DFT results

With TPSS, we obtain for ordered GeS₀.₅Te₀.₅(010) (Cm) (film thickness 11.9 Å) (remark: doubtful: it includes the strain energy of another functional's geometry) a surface energy of 0.18 J/m2.

Calculations on the (11-20) surface of ScInN2 (R-3m) (6.5 Å film) with MACE-MPA-0 (machine-learned potential) yield a surface energy of 1.63 J/m2.

Calculations on FeNi₃(100) (I4/mmm) (film thickness 7.1 Å) with PET-OMat-S (machine-learned potential) yield a surface energy of 2.47 J/m2.

With DFT (LDA), we obtain for BaCuO₃Sr(010) (Imm2) (film thickness 6.0 Å) a surface energy of 1.11 J/m2.

Calculations on AlSiSr(112̄0) (P6̄m2) (film thickness 10.6 Å) with DFT (PBEsol) yield a surface energy of 1.03 J/m2.

With DFT (LDA), we obtain for Ga-I(010) (film thickness 15.3 Å) (remark: doubtful: it includes the strain energy of another functional's geometry) a surface energy of 1.20 J/m2. In the lab, Ga (Cmce) shows a mean surface energy of 0.767 J/m² (283 to 293 K).

Calculations on As₂Ga₃Sb(010) (Imm2) (film thickness 18.5 Å) with PBEsol+D3(BJ) (remark: doubtful: it includes the strain energy of another functional's geometry) yield a surface energy of 0.99 J/m2.

Calculations on the (101) surface of MgHg2 (I4/mmm) (10.5 Å film) with SevenNet-0 (machine-learned potential) yield a surface energy of 0.26 J/m2.

Calculations on AgAl(112̄0) (P6̄m2) (film thickness 5.9 Å) with PET-MAD-S 1.6 (machine-learned potential) yield a surface energy of 0.98 J/m2.

With DFT (PBEsol), we obtain for the (11-20) surface of YZnPO (R-3m) (3.8 Å film) a surface energy of 1.00 J/m2.

Calculations on Al₆As₅P(101̄0) (P31m) (film thickness 12.0 Å) with WC (remark: doubtful: it includes the strain energy of another functional's geometry) yield a surface energy of 0.77 J/m2.

Calculations on Lu₂N₃Y(010) (Immm) (film thickness 4.8 Å) with PET-MAD-S 1.6+D3(BJ) (machine-learned potential) yield a surface energy of 1.55 J/m2.

With PBE+D3, we obtain for In₂Na(101̄1) (P6/mmm) (film thickness 8.3 Å) (remark: doubtful: it includes the strain energy of another functional's geometry) a surface energy of 0.54 J/m2.

Calculations on BeCdSe₃Zn(112̄0) (P3m1) (film thickness 7.9 Å) with PET-OMAD-S+D3(BJ) (machine-learned potential) yield a surface energy of 0.54 J/m2.

Calculations on ferroelectric orthorhombic HfO₂(010) (film thickness 15.2 Å) with rSCAN (remark: doubtful: it includes the strain energy of another functional's geometry) yield a surface energy of 2.13 J/m2.

Calculations on the (0001) surface of SrCd2As2 (P-3m1) (14.7 Å film) with DFT (PBEsol) yield a surface energy of 0.52 J/m2.

With MACE-MPA-0 (machine-learned potential), we obtain for CoFe₂Ni(110) (P4/mmm) (film thickness 5.1 Å) a surface energy of 2.32 J/m2.

With Tersoff (force field), we obtain for the (10-10) surface of alpha-quartz SiO2 (P3121) (7.2 Å film) a surface energy of 2.53 J/m2. In the lab, the (10-10) surface of SiO2 (P3121) shows a surface energy of 1.03 J/m² (quartz, single crystal, (10-10) face, fracture surface energy).

With MACE-MPA-0 (machine-learned potential), we obtain for ordered Cd₀.₈Zn₀.₂Te(100) (Imm2) (film thickness 6.9 Å) a surface energy of 0.18 J/m2.

With DFT (PBE), we obtain for As₂GaIn₂Sb(112̄0) (P3m1) (film thickness 8.6 Å) (remark: doubtful: it includes the strain energy of another functional's geometry) a surface energy of 0.30 J/m2.

Calculations on the (110) surface of rock-salt CdS (Fm-3m) (17.2 Å film) with DFT (PBE) (remark: doubtful: it includes the strain energy of another functional's geometry) yield a surface energy of 0.56 J/m2.

With DFT (PBEsol), we obtain for ordered PbS₀.₅Se₀.₅(112̄0) (P3m1) (film thickness 5.0 Å) a surface energy of 0.20 J/m2.

With DFT (PBE), we obtain for AsIn₆P₅(010) (Cm) (film thickness 12.5 Å) (remark: doubtful: it includes the strain energy of another functional's geometry) a surface energy of 0.59 J/m2.

With DFT (PBE), we obtain for GaInPSb(112̄0) (P3m1) (film thickness 8.4 Å) (remark: doubtful: it includes the strain energy of another functional's geometry) a surface energy of 0.16 J/m2.